Calculated properties

According to r2SCAN, a (001)-oriented surface of Cu3VSe2S2 (Cmm2, No. 35) has a surface energy γ of 0.5 J/m². According to r2SCAN, Ba3Si4Se (Pnma) has a density of 3.94 g/cm³, a decomposition energy ΔE_d (compound minus competing phases) of 7 meV/atom and an atomization energy per atom of 4.35 eV atom⁻¹. At the r²SCAN+U level, Na3Ni2SbO6 (C2/m, No. 12) shows a G of 75 GPa and an elastic modulus of 187 GPa. According to r²SCAN+rVV10, against HSE06's band edges, the Sb_Te defect in KAcTe2 (potassium actinium telluride) (R-3m, No. 166) has a defect donor level below the conduction band edge of 2.33 eV, a depth of the impurity acceptor level above the top of the valence band of 1.11 eV and a deepest defect level measured from the nearest band edge of 1.11 eV. According to r2SCAN, a (010)-oriented surface of BiRuS (bismuth ruthenium sulfide) (P2_1/c, No. 14) has a surface energy γ of 0.9 J/m². At the r2SCAN level, PbZr2O6 (lead zirconium oxide) (Pbca, No. 61) shows a bulk modulus B_0 of 160 GPa. According to r2SCAN, Mg3BeTe4 (magnesium beryllium telluride) (I-42m, No. 121) has a bulk modulus B_0 of 42 GPa. At the r²SCAN+rVV10, averaged at 300 K level, Al4Ge3Sb4SiO24 (Pmm2, No. 25) shows a ⟨m_h*⟩ of 1.42 m0.